Crystal & Case & Method & Remark & Transition level above valence band of In0.5Ga0.5As (-1/-2) [eV] \\
\hline
In on Al's site near the interface of Al2O3 on As-terminated In0.5Ga0.5As(001) & a-Al₂O₃ region, 5.1 Å from interface 1 (top face of As-terminated In₀.₅Ga₀.₅As(001) facing Al₂O₃), 5-fold coordinated to O & TASK & one site in one model; a metastable level in HSE06; includes a wider rearrangement of the stack; not converged with the cell's size; the same calculation in HSE06 missed its lab check & 0.16 \\